Simulation summary

crystal  space group  system  method  remark  result
cubic Ba4ScBi3O12  Im-3m, no. 229  -  WC  -  average DOS within approximately ±0.4 eV of the Fermi level 0.162 states/eV per atom
tetragonal Ru2NiCuAl2  P4mm, no. 99  neutral nickel on the aluminum site (Ni_Al) (8-fold site), 24-atom simulation cell  r2SCAN+rVV10  -  average DOS within approximately ±0.4 eV of the Fermi level 0.837 states/eV per atom
tetragonal AuCu2Zn  I4/mmm, no. 139  palladium dopant on a gold site (Pd_Au), substituted fraction x = 1/8  r2SCAN+D3(BJ)-ATM  -  average DOS within approximately ±0.4 eV of the Fermi level 0.280 states/eV per atom
cubic Laves phase NbCr2  -  cadmium dopant on a niobium site (Cd_Nb), substituted fraction x = 1/8  DFT (PBEsol)  -  average DOS within approximately ±0.4 eV of the Fermi level 0.925 states/eV per atom
tetragonal MgPd5Zn2  I4/mmm, no. 139  neutral palladium monovacancy (V_Pd) (13-fold site), 32-atom simulation cell  DFT (PBEsol)  -  average DOS within approximately ±0.4 eV of the Fermi level 0.285 states/eV per atom
triclinic Cu5SbAs2Se8  P1, no. 1  dopants on nearby sites  r2SCAN meta-GGA  -  average DOS within approximately ±0.4 eV of the Fermi level 0.413 states/eV per atom; energy of the pair relative to the two isolated defects -0.950 eV
orthorhombic GaAlNAs  P222_1, no. 17  antimony dopant on an arsenic site (Sb_As), substituted fraction x = 1/8  DFT-LDA  -  average DOS within approximately ±0.4 eV of the Fermi level 0.166 states/eV per atom
Y6SbTe3S2  C2/m  neutral Y interstitial, 36-atom cell  DFT-LDA  -  average DOS within approximately ±0.4 eV of the Fermi level 0.464 states/eV per atom
tetragonal HfPd5Zn  P4/mmm, no. 123  -  HSE06 hybrid DFT  -  average DOS within approximately ±0.4 eV of the Fermi level 0.295 states/eV per atom
trigonal HfTiSSe3  P3m1, no. 156  -  mBEEF  -  average DOS within approximately ±0.4 eV of the Fermi level 0.231 states/eV per atom
trigonal Y3Pd2Sn3  P31m, no. 157  platinum dopant on a palladium site (Pt_Pd), substituted fraction x = 1/6  DFT (PBEsol)  -  average DOS within approximately ±0.4 eV of the Fermi level 0.477 states/eV per atom
triclinic MoReSn2S8  P1, no. 1  antimony dopant on a tin site (Sb_Sn) (site 1 of 2), substituted fraction x = 1/6  r2SCAN meta-GGA  -  average DOS within approximately ±0.4 eV of the Fermi level 0.281 states/eV per atom
HfVS4  P-3m1  Sb substituting for Hf, 1 in 6  r2SCAN+D3(BJ)  -  average DOS within approximately ±0.4 eV of the Fermi level 0.424 states/eV per atom; spin polarization P close to the Fermi level 77.58 %; total magnetization of the cell 6.097 Bohr magnetons; largest local magnetic moment (spin contribution) 1.309 Bohr magnetons
Nb5B2As  Fmmm  -  r2SCAN-L  -  average DOS within approximately ±0.4 eV of the Fermi level 0.303 states/eV per atom
cubic Co2FeAl  Fm-3m, no. 225  lithium dopant on a cobalt site (Li_Co), 25% Li doping  LAK  -  average DOS within approximately ±0.4 eV of the Fermi level 0.445 states/eV per atom; spin polarization P close to the Fermi level -30.06 %; total magnetization of the cell 10.12 Bohr magnetons; largest local magnetic moment (spin contribution) 3.097 Bohr magnetons
Ir4InSe8  I-4m2  neutral In interstitial, 26-atom cell  r2SCAN+SOC  -  average DOS within approximately ±0.4 eV of the Fermi level 0.151 states/eV per atom
tetragonal YTaCo4B4  P4/mmm, no. 123  neutral boron monovacancy (V_B) (5-fold site), 40-atom simulation cell  r2SCAN+rVV10  -  average DOS within approximately ±0.4 eV of the Fermi level 0.542 states/eV per atom
trigonal Hf3Zr3MnSn2  P31m, no. 157  neutral manganese on the zirconium site (Mn_Zr), 27-atom simulation cell  DFT (PBEsol)  -  average DOS within approximately ±0.4 eV of the Fermi level 0.982 states/eV per atom; spin polarization P close to the Fermi level -1.00 %; total magnetization of the cell 3.287 Bohr magnetons; largest local magnetic moment (spin contribution) 3.342 Bohr magnetons
tetragonal Y3Fe4Ga4  I-42m, no. 121  neutral gallium monovacancy (V_Ga), 33-atom simulation cell  DFT (PBEsol)  -  average DOS within approximately ±0.4 eV of the Fermi level 1.002 states/eV per atom; spin polarization P close to the Fermi level -24.59 %; total magnetization of the cell 12.82 Bohr magnetons; largest local magnetic moment (spin contribution) 1.934 Bohr magnetons
rhombohedral Si6C  R3m, no. 160  aluminum dopant on a carbon site (Al_C) (site 1 of 2), substituted fraction x = 1/8  HSE06 hybrid DFT  -  average DOS within approximately ±0.4 eV of the Fermi level 0.103 states/eV per atom
trigonal IrGe4  P3_121, no. 152  -  r2SCAN+SOC  -  average DOS within approximately ±0.4 eV of the Fermi level 0.213 states/eV per atom
TiTaNb2N4  P4mm  neutral Nb-on-Ti antisite, 32-atom cell  optB88-vdW  -  average DOS within approximately ±0.4 eV of the Fermi level 0.446 states/eV per atom
orthorhombic WCrO4  Cmmm, no. 65  bismuth dopant on a tungsten site (Bi_W), substituted fraction x = 1/4  mBEEF  not the ground state  average DOS within approximately ±0.4 eV of the Fermi level 0.090 states/eV per atom; spin polarization P close to the Fermi level 83.45 %; total magnetization of the cell 13 Bohr magnetons; largest local magnetic moment (spin contribution) 2.961 Bohr magnetons
Mo2CoRh3Cu2  C222  -  r2SCAN+rVV10  -  average DOS within approximately ±0.4 eV of the Fermi level 0.604 states/eV per atom; mixing energy relative to MoRh2Cu and MoCo2Cu in the I4/mmm structure 19.18 meV per atom
orthorhombic Sc2IrCrO8  Cmmm, no. 65  neutral scandium monovacancy (V_Sc), 24-atom simulation cell  r2SCAN meta-GGA  doubtful  average DOS within approximately ±0.4 eV of the Fermi level 0.325 states/eV per atom; spin polarization P close to the Fermi level -22.70 %; total magnetization of the cell 1.012 Bohr magnetons
monoclinic Sb8Te3  C2/m, no. 12  sulfur dopant on a tellurium site (S_Te) (6-fold site), substituted fraction x = 1/9  r2SCAN+D3(BJ)  doubtful  average DOS within approximately ±0.4 eV of the Fermi level 0.154 states/eV per atom
tetragonal BaLaRu2Ge2  P4mm, no. 99  neutral germanium monovacancy (V_Ge) (site 1 of 2), 24-atom simulation cell  r2SCAN meta-GGA  doubtful: the average over energy may be far from the value at the Fermi level itself, and can even change the other way  average DOS within approximately ±0.4 eV of the Fermi level 0.604 states/eV per atom
hexagonal Zr2V3Ir  P6_3/mmc, no. 194  hafnium dopant on a zirconium site (Hf_Zr), 25% Hf doping  r2SCAN+SOC  -  average DOS within approximately ±0.4 eV of the Fermi level 0.916 states/eV per atom
Ca2AgCu4As3  C222  Te substituting for As (4-fold site), 1 in 9  r2SCAN+SOC  -  average DOS within approximately ±0.4 eV of the Fermi level 0.284 states/eV per atom
tetragonal Mn3CoAl4  P4/mmm, no. 123  cadmium dopant on an aluminum site (Cd_Al) (12-fold site), substituted fraction x = 1/16  r2SCAN meta-GGA  -  average DOS within approximately ±0.4 eV of the Fermi level 0.486 states/eV per atom; spin polarization P close to the Fermi level -31.46 %; total magnetization of the cell 32.86 Bohr magnetons; largest local magnetic moment (spin contribution) 3.059 Bohr magnetons
trigonal BaOsFeO6  P312, no. 149  neutral fluorine interstitial defect (F_i), 27-atom simulation cell  r2SCAN+rVV10  doubtful: the cells may be in different spin or electronic states, so their differences needn't come from the stated change  average DOS within approximately ±0.4 eV of the Fermi level 0.279 states/eV per atom; spin polarization P close to the Fermi level -8.84 %; total magnetization of the cell 6.805 Bohr magnetons
orthorhombic Sr2Pt3ZnGe4  C222, no. 21  indium dopant on a germanium site (In_Ge) (site 3 of 3), substituted fraction x = 1/12  r2SCAN meta-GGA  -  average DOS within approximately ±0.4 eV of the Fermi level 0.388 states/eV per atom